[DFT (PBEsol)] Na₂NbO₆Ta (R3, No. 146) (remark: doubtful: the k-points may have missed a band edge, or a crossing of bands): directional harmonic mean hole mass ⟨1/mh*⟩⁻¹ = 2.401 mₑ
[r2SCAN meta-GGA] ZnPtO3 (Cmcm) (remark: doubtful): directional harmonic mean hole mass ⟨1/mh*⟩⁻¹ = 1.444 mₑ